crystal & symmetry & system & functional & remark & result & observed \\
\hline
HgZnTe2 & R3m & - & LDA & - & calculated VBM–CBM gap 0.0 eV & - \\
SnSi₇C₈ & P3m1 & ε_biax = +1.6% in the (0001) plane, all other strains zero & GGA-PBE & - & strain energy per atom 8.934 meV atom⁻¹; avg. in-plane stress (+ = tension) 7.868 GPa & - \\
zinc-blende gallium(III) nitride & F-43m & - & B3LYP & - & calculated direct gap Eg,dir 3.016 eV & band gap = 3.3 eV (zincblende, 0 K, direct) \\
IrNiGe & Pmn21 & - & GGA-PBEsol & - & density of states within about 0.4 eV of the Fermi energy 0.570 states/eV per atom & - \\
Ru₃LiSi₂ & P6/mmm & - & r²SCAN & - & net magnetization 0.4 Bohr magnetons per atom & - \\
barium manganate(V) & R-3m & - & r2SCAN+rVV10 & - & largest single-site spin moment (m_max) 1.674 Bohr magnetons & - \\
InSbTe₃ & - & 2D slab, +1.6% in-plane biaxial strain & GGA-PBE & - & calculated direct gap Eg,dir 1.026 eV & - \\
cupric chloride & Fm-3m & - & GFN1-xTB (tight binding) & - & density of states within about 0.2 eV of the Fermi energy 2.676 states/eV per atom; mean Fermi speed 0.670 10⁵ m/s; energy difference ΔE with respect to the P4/mmm phase 115.6 meV atom⁻¹ & - \\
Zn2SnGeO6 & R3 & - & GGA-PBE & doubtful & hole effective mass (harmonic mean over directions) 2.436 m0 & - \\
cubic STO & Pm-3m & (001) in-plane biaxial strain of -2% & HSE & - & calculated VBM–CBM gap 3.3 eV & unstrained SrTiO3 (cubic perovskite, Pm-3m): band gap = 3.2 eV \\
Ag₈O₃S & P-42m & - & GGA-PBEsol & doubtful: the gap is so narrow that the bands may be inverted & CBM effective mass 0.45 m0 & - \\
InGa3N4 & P-6m2 & - & MACE-MPA-0 (machine-learned potential) & - & formation energy -0.1 eV per atom & - \\
rock-salt manganese(II) sulfide & - & with the lattice vectors of CdS & PBE+SOC & - & density of states within about 0.2 eV of the Fermi energy 0.281 states/eV per atom; mean Fermi speed 3.359 10⁵ m/s; largest single-site spin moment (m_max) 4.462 Bohr magnetons & unstrained MnS (α, Fm-3m): ordered moment = 5 μB (for Mn, low temperature, neutron diffraction) \\
Co₅Re₃ & Pmm2 & (010) in-plane biaxial strain of +1.2% & GGA-PBEsol & - & net magnetization 0.6 Bohr magnetons per atom & - \\
wurtzite ZnSe & P63mc & - & PBEsol+SOC & - & calculated direct gap Eg,dir 0.940 eV & band gap = 2.8 eV (wurtzite) \\
MoWTe₄ & Cm & uniaxially strained by +1.6% along [010] & HSE06@PBE & - & calculated direct gap Eg,dir 1.491 eV & - \\